First-principles data

1. wurtzite-phase AlN(0001) film with top and bottom TiN(110) electrodes shorted together, film: 8 cation layers, single domain, electrodes: cubic (B1) TiN strained to film, interfaces: abrupt: r2SCAN+rVV10 (remark: not checked against measurements; the electrode is strained by up to 6.0%) out-of-plane electric field in the film (negative if it opposes the polarization) -8.4 MV/cm
2. short-circuited W(110)/Hf<sub>0.5</sub>Zr<sub>0.5</sub>O<sub>2</sub>(001)/W(110) capacitor with a polar Pca2_1 film, 8 cation planes thick, ordered alloy, bcc W strained to fit the film, abrupt single-domain model, polarization counted from cubic fluorite, with W in place of all the outermost cations and 1 O added for each outermost cation at its top interface, polarized away from the top interface: RPBE on r2SCAN+rVV10 geometries (remark: not checked against measurements; the film became distorted at an interface) out-of-plane electric field in the film (negative if it opposes the polarization) -1.3 MV/cm
3. a shorted capacitor of tetragonal (P4mm) PbTiO3 (001) between RuO2-ended SrRuO3(001) electrodes, 17 cation planes thick, ending in PbO, at -1% biaxial strain, cubic perovskite SrRuO3 strained to fit the film, abrupt single-domain model: LDA on r2SCAN+rVV10 geometries (remark: not checked against measurements; sensitive to spin; carriers spilled into the film in r2SCAN+rVV10, so barriers and fields reflect a pinned band edge, not the interface) out-of-plane electric field in the film (negative if it opposes the polarization) -3.9 MV/cm
4. short-circuited TaN(111)/ZnO(0001)/TaN(111) capacitor with a wurtzite film and N-terminated electrodes, film: 8 cation layers, single domain, electrodes: cubic (B1) TaN strained to film, interfaces: abrupt: RPBE on r2SCAN+rVV10 geometries (remark: not checked against measurements; an electrode reconstructed; sensitive to the k-mesh; carriers spilled into the film in r2SCAN+rVV10, so barriers and fields reflect a pinned band edge, not the interface) out-of-plane electric field in the film (negative if it opposes the polarization) 3.5 MV/cm
5. short-circuited Mo(110)/Hf<sub>0.5</sub>Zr<sub>0.5</sub>O<sub>2</sub>(001)/Mo(110) capacitor with a polar Pca2_1 film, 8 cation planes thick, ordered alloy, bcc Mo strained to fit the film, abrupt single-domain model, polarization counted from cubic fluorite, with 1 O removed for each outermost cation at its top interface, polarized toward the top interface: r2SCAN+rVV10 (remark: not checked against measurements) out-of-plane electric field in the film (negative if it opposes the polarization) -5.8 MV/cm
6. WN/o-HfO<sub>2</sub>/WN stack in short circuit ((001)-oriented Pca2_1 film, N-terminated (0001) electrodes), single-domain film of 8 cation layers, sharp interfaces, WN (NiAs structure) strained to the film lattice, P relative to cubic fluorite: RPBE on r2SCAN+rVV10 geometries (remark: not checked against measurements; the electrode is strained by up to 6.7%; an electrode reconstructed) out-of-plane electric field in the film (negative if it opposes the polarization) 14.1 MV/cm
7. TiN/o-Hf<sub>0.5</sub>Zr<sub>0.5</sub>O<sub>2</sub>/TiN stack in short circuit ((001)-oriented Pca2_1 film, Ti-terminated (111) electrodes), 8 cation planes thick, ordered alloy, rock-salt TiN strained to fit the film, abrupt single-domain model, polarization counted from cubic fluorite, with 1 O added for each outermost cation at its top interface, polarized away from the top interface: r2SCAN+rVV10 (remark: not checked against measurements; the film became distorted at an interface) out-of-plane electric field in the film (negative if it opposes the polarization) -5.7 MV/cm
8. polar tetragonal (P4mm) PbZr<sub>0.5</sub>Ti<sub>0.5</sub>O<sub>3</sub>(001) slab between the (001) faces of two short-circuited aluminum electrodes, 17 cation planes thick, ending in (Zr,Ti)O2, ordered alloy, fcc Al strained to fit the film, abrupt single-domain model: TASK on r2SCAN+rVV10 geometries (remark: not checked against measurements; carriers spilled into the film in r2SCAN+rVV10, so barriers and fields reflect a pinned band edge, not the interface) out-of-plane electric field in the film (negative if it opposes the polarization) 3.3 MV/cm
9. wurtzite-phase Al<sub>0.67</sub>Sc<sub>0.33</sub>N(0001) layer between two aluminum (111) contacts held at the same potential, 8 cation planes thick, ordered alloy with zigzag chains of the rarer cation, fcc Al strained to fit the film, abrupt single-domain model, with 1/3 H added for each outermost cation at its top interface, polarized toward the top interface: LDA on r2SCAN+rVV10 geometries (remark: not checked against measurements; an electrode reconstructed) out-of-plane electric field in the film (negative if it opposes the polarization) 0.1 MV/cm
10. a shorted capacitor of wurtzite AlN (0001) between C-ended TiC(111) electrodes, 8 cation planes thick, rock-salt TiC strained to fit the film, abrupt single-domain model: PBEsol on r2SCAN+rVV10 geometries (remark: not checked against measurements) out-of-plane electric field in the film (negative if it opposes the polarization) 13.8 MV/cm
11. a shorted capacitor of polar (Pca21) Hf0.5Zr0.5O2 (111) between Ru(0001) electrodes, 6 cation planes thick, ordered alloy, hcp Ru strained to fit the film, abrupt single-domain model, polarization counted from cubic fluorite, with 1/2 O removed and 1/2 F added for each outermost cation at its top interface, polarized away from the top interface: TASK on r2SCAN+rVV10 geometries (remark: not checked against measurements) out-of-plane electric field in the film (negative if it opposes the polarization) 3.3 MV/cm
12. short-circuited Al(111)/Hf<sub>0.5</sub>Zr<sub>0.5</sub>O<sub>2</sub>(001)/Al(111) capacitor with a polar Pca2_1 film, 8-cation-layer film, cation-ordered, fcc Al electrodes strained to the film's lattice, monodomain, sharp interfaces, polarization referenced to the cubic fluorite phase: PBEsol on r2SCAN+rVV10 geometries (remark: not checked against measurements; the electrode is strained by up to 6.9%) out-of-plane electric field in the film (negative if it opposes the polarization) 0.1 MV/cm
13. a shorted capacitor of tetragonal (P4mm) KNbO3 (001) between NiO2-ended LaNiO3(001) electrodes, 17 cation planes thick, ending in KO, cubic perovskite LaNiO3 strained to fit the film, abrupt single-domain model: PBEsol on r2SCAN+rVV10 geometries (remark: not checked against measurements; sensitive to spin; carriers spilled into the film in r2SCAN+rVV10, so barriers and fields reflect a pinned band edge, not the interface) out-of-plane electric field in the film (negative if it opposes the polarization) -1.9 MV/cm
14. wurtzite-phase Al<sub>0.67</sub>Sc<sub>0.33</sub>N(0001) layer between two platinum (111) contacts held at the same potential, 8 cation planes thick, ordered alloy with zigzag chains of the rarer cation, fcc Pt strained to fit the film, abrupt single-domain model, with Al in place of all the outermost cations at its top interface, polarized away from the top interface: RPBE on r2SCAN+rVV10 geometries (remark: not checked against measurements) out-of-plane electric field in the film (negative if it opposes the polarization) 1.2 MV/cm
15. ZrN/o-ZrO<sub>2</sub>/ZrN stack in short circuit ((001)-oriented Pca2_1 film, Zr-terminated (111) electrodes), single-domain slab with 8 cation planes, rock-salt-structured ZrN strained to match it, abrupt contacts, P = 0 for cubic fluorite: r2SCAN+rVV10 (remark: not checked against measurements; the electrode is strained by up to 6.2%; a band edge is near the Fermi level in r2SCAN+rVV10, so carriers may spill into the film) out-of-plane electric field in the film (negative if it opposes the polarization) -2.2 MV/cm
16. wurtzite-phase AlN(0001) layer between two aluminum (111) contacts held at the same potential, ferroelectric: 8 cation layers, single domain, electrodes: FCC Al strained to the ferroelectric, interfaces: abrupt: LDA on r2SCAN+rVV10 geometries (remark: not checked against measurements; an electrode reconstructed) out-of-plane electric field in the film (negative if it opposes the polarization) 0.4 MV/cm
17. short-circuited Re(0001)/ZrO<sub>2</sub>(001)/Re(0001) capacitor with a polar Pca2_1 film, monodomain layer 8 cation planes thick, abrupt junctions, hcp Re strained to be commensurate with it, P taken as the difference from cubic fluorite: LDA on r2SCAN+rVV10 geometries (remark: not checked against measurements; the electrode is strained by up to 6.0%) out-of-plane electric field in the film (negative if it opposes the polarization) 2.8 MV/cm
18. short-circuited capacitor of tetragonal P4mm BaTiO<sub>3</sub>(001) with Rh-terminated RhAl(001) electrodes, 16 cation planes thick, ending in TiO2 below and BaO above, CsCl-type RhAl strained to fit the film, abrupt single-domain model, polarized toward the top interface: LDA on r2SCAN+rVV10 geometries (remark: not checked against measurements; the electrode is strained by up to 5.7%; a band edge may be pinned at the Fermi level) out-of-plane electric field in the film (negative if it opposes the polarization) 0.4 MV/cm
19. polar tetragonal (P4mm) PbTiO<sub>3</sub>(001) slab between the (001) faces of two short-circuited platinum electrodes, single-domain PbO-terminated slab at -3% biaxial misfit strain, 17 cation layers thick, fcc Pt constrained to the slab's in-plane lattice, abrupt contacts: TASK on r2SCAN+rVV10 geometries (remark: not checked against measurements) out-of-plane electric field in the film (negative if it opposes the polarization) -2.7 MV/cm
20. short-circuited TiN(001)/BaTiO<sub>3</sub>(001)/TiN(001) heterostructure with BaTiO<sub>3</sub> in the tetragonal P4mm phase, 17 cation planes thick, ending in TiO2, rock-salt TiN strained to fit the film, abrupt single-domain model: r2SCAN+rVV10 (remark: not checked against measurements; the electrode is strained by up to 6.1%; carriers spilled into the film in r2SCAN+rVV10, so barriers and fields reflect a pinned band edge, not the interface) out-of-plane electric field in the film (negative if it opposes the polarization) -0.6 MV/cm
21. short-circuited VN/o-ZrO<sub>2</sub>/VN heterostructure (polar Pca2_1 phase, N-terminated electrodes, all layers (111)-oriented), single-domain slab with 6 cation planes, rock-salt-structured VN strained to match it, abrupt contacts, P = 0 for cubic fluorite: r2SCAN+rVV10 (remark: not checked against measurements; the electrode is strained by up to 6.5%; an electrode reconstructed) out-of-plane electric field in the film (negative if it opposes the polarization) 2.4 MV/cm
22. polar tetragonal (P4mm) BaTiO<sub>3</sub>(001) slab between the (001) faces of two short-circuited gold electrodes, 17 cation planes thick, ending in TiO2, fcc Au strained to fit the film, abrupt single-domain model: PBEsol on r2SCAN+rVV10 geometries (remark: not checked against measurements; sensitive to the k-mesh; carriers spilled into the film in r2SCAN+rVV10, so barriers and fields reflect a pinned band edge, not the interface) out-of-plane electric field in the film (negative if it opposes the polarization) -0.5 MV/cm
23. a shorted capacitor of tetragonal (P4mm) PbZr0.5Ti0.5O3 (001) between Pt(001) electrodes, 17 cation planes thick, ending in (Zr,Ti)O2, ordered alloy, fcc Pt strained to fit the film, abrupt single-domain model: LDA on r2SCAN+rVV10 geometries (remark: not checked against measurements) out-of-plane electric field in the film (negative if it opposes the polarization) -1.2 MV/cm
24. a shorted capacitor of polar (Pca21) ZrO2 (111) between Pt(111) electrodes, 6 cation planes thick, fcc Pt strained to fit the film, abrupt single-domain model, polarization counted from cubic fluorite: RPBE on r2SCAN+rVV10 geometries (remark: not checked against measurements) out-of-plane electric field in the film (negative if it opposes the polarization) -0.5 MV/cm
25. WZ Ga<sub>0.67</sub>Sc<sub>0.33</sub>N(0001) between (0001)-oriented titanium plates with no voltage across them, monodomain film with 8 cation planes, chemically ordered with the minority cation in zigzag chains, lattice mismatch taken up by straining the hcp Ti: LDA on r2SCAN+rVV10 geometries (remark: not checked against measurements; an electrode reconstructed; an interface reacted) out-of-plane electric field in the film (negative if it opposes the polarization) 2.9 MV/cm
26. a shorted capacitor of wurtzite AlN (0001) between Co-ended CoAl(001) electrodes, 8 cation planes thick, CsCl-type CoAl strained to fit the film, abrupt single-domain model: LDA on r2SCAN+rVV10 geometries (remark: not checked against measurements) out-of-plane electric field in the film (negative if it opposes the polarization) -3.0 MV/cm
27. wurtzite-phase AlN(0001) layer between two iridium (001) contacts held at the same potential, ferroelectric: 8 cation layers, single domain, electrodes: FCC Ir strained to the ferroelectric, interfaces: abrupt: PBEsol on r2SCAN+rVV10 geometries (remark: not checked against measurements) out-of-plane electric field in the film (negative if it opposes the polarization) 2.9 MV/cm
28. SrRuO<sub>3</sub>/t-BaTiO<sub>3</sub> (P4mm)/SrRuO<sub>3</sub> (001) junction with RuO<sub>2</sub>-terminated electrodes at zero bias (short circuit), 17 cation planes thick, ending in BaO, cubic perovskite SrRuO3 strained to fit the film, abrupt single-domain model, with Sr in place of all the outermost cations at its top interface, polarized away from the top interface: TASK on r2SCAN+rVV10 geometries (remark: not checked against measurements; sensitive to spin) out-of-plane electric field in the film (negative if it opposes the polarization) -2.8 MV/cm
29. short-circuited CoSi<sub>2</sub>/o-Hf<sub>0.5</sub>Zr<sub>0.5</sub>O<sub>2</sub>/CoSi<sub>2</sub> heterostructure (polar Pca2_1 phase, Si-terminated electrodes, all layers (001)-oriented), ordered-alloy film of 16 cation layers, fluorite-structure CoSi<sub>2</sub> strained to the film lattice, monodomain with sharp interfaces, polarization relative to the cubic fluorite phase: RPBE on r2SCAN+rVV10 geometries (remark: not checked against measurements; the electrode is strained by up to 5.1%) out-of-plane electric field in the film (negative if it opposes the polarization) -0.1 MV/cm